First-principles data

Within DFT (LDA), a neutral selenium-site vacancy (V(Se)) (site 2 of 2) in Ag3CsSe2 in C2/m, no. 12 (36-atom cell, from the pure elements) (remark: doubtful: it includes the strain energy of another functional's geometry) is found to have a defect formation energy of 1.90 eV.